YInAlN3 (space group P3m1), Si substituting for N (next to 3 Al and 3 Y), 1 in 12 by LDA (remark: doubtful) → total magnetic moment per cell 0.251 μB, largest on-site spin moment 0.036 μB
monoclinic In2Ga2N3As (space group Cm) by PET-OMAD-S (machine-learned potential) → V/N 15.9 A^3/atom
hexagonal CoCu (space group P-6m2), (11-20) surface, 6.2 Å film by PBE → net spin moment 0.89 μ_B/atom
monoclinic GeSi2N4 (space group P21/m), vanadium incorporated on the Si sublattice (site 1 of 2), 1 in 8 by PBEsol → unit-cell parameter a 7.820 Å, b 3.005 Å, c-axis lattice parameter 7.818 Å, average distance from the impurity site to the 4 nearest atoms 1.845 Å, change in average atomic volume 1.857 %
hexagonal SnGe (space group P63mc), (10-10) surface, 3.7 Å film, hydrogen-capped by PBEsol → E_vac − E_VBM 4.82 eV
rhombohedral HgCdSeTe (space group R3m), (11-20) surface, 9.1 Å film by PBE → CBM depth below vacuum 4.34 eV
rhombohedral Ti2Pt2GeSi (space group R3m), (11-20) surface, 10.4 Å film by optB86b-vdW (remark: doubtful: it includes the strain energy of another functional's geometry) → surface energy γ 2.27 J/m^2
Co3NiSi8 (space group Pm-3m), neutral Ni-on-Si antisite, 24-atom cell by LDA → N(E) within ~0.4 eV of EF 0.397 states/eV per atom
monoclinic Te2Se (space group C2) by PBE+D3(BJ) → enthalpy of mixing ΔH_mix with respect to pure P3121 selenium and P3121 tellurium -25.83 meV per atom
hexagonal WCr2P3 (space group P-6m2), Fe_Cr defect, 1 in 8 by rVV10 (remark: doubtful: it includes the strain energy of another functional's geometry) → substitution energy 0.41 eV
Sr3GaN3 (space group P63/m), (0001) surface, 8.1 Å film by PBEsol → CBM depth below vacuum 2.81 eV
KNa2AuO2 (space group Pnnm), (001) surface, 7.9 Å film by PBE+D3 → E_vac − E_VBM 2.98 eV
rhombohedral ScInN2 (space group R-3m), (11-20) surface, 6.6 Å film by PBE → surface energy γ 1.84 J/m^2
hexagonal CuO (copper(II) oxide) (space group P63mc), (10-10) surface, 10.6 Å film by PBEsol → calculated VBM–CBM gap 0.00 eV
monoclinic Mg2ZnO3 (space group P2/m), Li_Zn defect, 1 in 8 by r2SCAN+rVV10 (remark: doubtful: it includes the strain energy of another functional's geometry) → substitution energy 0.36 eV
α-gallium, (010) surface, 15.3 Å film by PBEsol → surface energy γ 1.02 J/m^2 [experiment: Ga (Cmce): mean surface energy 0.767 J/m² (283 to 293 K)]
rhombohedral CoAg (space group R-3m), (11-20) surface, 9.5 Å film by PBE → N(E) within ~0.2 eV of EF 1.093 states/eV per atom, spin polarization near the Fermi level -69.44 %, largest on-site spin moment 1.877 μB
orthorhombic palladium monogermanide by PBE → N(E) within ~0.2 eV of EF 0.256 states/eV per atom
cubic BeCoNiGe (space group F-43m), (110) surface, 3.9 Å film by PBEsol → average distance from each atom to its closest neighbor 2.267 Å, slab thickness between the outermost nuclei 2.367 Å, shortest interatomic contact 2.224 Å
Ge3SSeTe, In_Ge defect (next to 3 Se) in a sheet, 1 in 12 by PET-MAD-S 1.6 (machine-learned potential) (remark: doubtful: it includes the strain energy of another functional's geometry) → substitution energy -0.88 eV
O3-potassium chromium disulfide, (11-20) surface, 7.2 Å film by r²SCAN → CBM depth below vacuum 3.21 eV
monoclinic Y2Sc3N5 (space group C2/m), O_N defect (next to 3 Sc and 3 Y), 1 in 15 by PBEsol → unit-cell parameter a 10.83 Å, b 3.274 Å, c-axis lattice parameter 8.027 Å, average distance from the impurity site to the 6 nearest atoms 2.357 Å, change in average atomic volume -0.519 %
trigonal W4S7Te (space group P3m1) by LDA → calculated width of the largest electronic gap close to EF 0.350 eV, calculated E_LUMO − E_HOMO 0.350 eV
triclinic Se5S4 (space group P1) by PET-OMAD-S+D3(BJ) (machine-learned potential) (remark: doubtful: the cell and its end members may not have kept one structure) → enthalpy of mixing ΔH_mix with respect to pure P3221 selenium and P3221 sulfur 35.38 meV per atom